HSE06 ΔSCF on r²SCAN+rVV10 geometries run on α-cristobalite SiO2(101) slab with single (Q3) silanols at a coverage of 4.9 nm⁻², C atom (in C12H29O4Zr; bonded to H, O and 2 C; C-O 1.46 Å, C-C 1.51 Å) of reacted Zr(OiPr)4 (turned into C12H29O4Zr (with H from the slab, on O)), adsorbed at an areal density of 0.61/nm² (remark: not checked against measurements; other products may be lower) finished: core-level C 1s binding-energy shift (relative to C bonded to H, O and 2 C in gaseous Zr(OiPr)4) = 0.29 eV